DFT results

[r²SCAN] MgPdPtCu (No. 47): resistivity–mean free path product along the worst axis = 10.8 ×10⁻¹⁶ Ω m²